First-principles data

According to r2SCAN meta-GGA, a V_Rh[0] center in tetragonal TiRhAl₅ in P4/mmm (28-atom cell) has a near-Fermi-level density of states (DOS, window half-width ≈ 0.4 eV) of 0.400 states/eV per atom.
At the r²SCAN+SOC level, a neutral Ti vacancy in ZrTiCu2Si4 in P4mm (32-atom cell, from the pure elements) (remark: doubtful: it includes the strain energy of another functional's geometry) shows an energy of formation of 3.83 eV.
At the DFT (PBEsol) level, a V_Sr[0] center (8-fold site) in rhombohedral Sr₄HfO₆ in R3̄c (44-atom cell) shows a total spin moment per cell of 2 Bohr magnetons and a max. atomic spin moment m_s of 0.224 Bohr magnetons.
According to DFT (PBEsol), hexagonal La₂Ni₃Ge in P6̄m2 has a second-order elastic constant C33 of 121.2 GPa, a second-order elastic constant C44 of 30.77 GPa, a polycrystalline Poisson's ratio ν (Hill average) of 0.366, a v_L (polycrystal) of 4.240 km/s, a v_t (polycrystal) of 1.950 km/s and a θ_D from elastic constants of 243.4 K.
At the WC level, cubic MgRuIrGe(110) in F4̄3m (6.4 Å film) (remark: doubtful: it includes the strain energy of another functional's geometry) shows an E_surf of 1.79 J/m².
At the r2SCAN meta-GGA level, a Nb_Sc center in tetragonal SrScPt₂In in I4̄m2 (1 in 5) shows a lattice parameter along the a axis of 4.357 Å, a lattice parameter c of 11.96 Å, an average bond length at the dopant site (8 nearest neighbors) of 2.865 Å and a volumetric strain based on volume per atom of -0.751 %.
At the HSE12 level, rhombohedral Ti₂CuAl₄ in R3m shows a near-Fermi-level density of states (DOS, window half-width ≈ 0.2 eV) of 0.512 states/eV per atom.
At the HSE06 hybrid DFT level, hexagonal Ti₂Al(101̄0) in P6₃/mmc (15.6 Å film) shows a workfunction of 3.98 eV.
At the DFT (PBEsol) level, tetragonal WPt₄(110) in I4/m (8.8 Å film) shows a workfunction of 5.09 eV.
At the DFT (PBEsol) level, the (010) surface of Cd4ZnSe2Te3 in Imm2 (4.4 Å film) shows a conduction band minimum below the vacuum level of 3.67 eV.
According to r2SCAN meta-GGA, a Mg_Sc center in rhombohedral ScBiRu₂O₆ in R3 (1 in 4) (remark: doubtful: the average over energy may be far from the value at the Fermi level itself, and can even change the other way) has a near-Fermi-level density of states (DOS, window half-width ≈ 0.4 eV) of 0.684 states/eV per atom.
According to DFT-LDA, tetragonal La₅Se₄S(110) in I4/mmm (9.0 Å film) has a workfunction of 2.67 eV.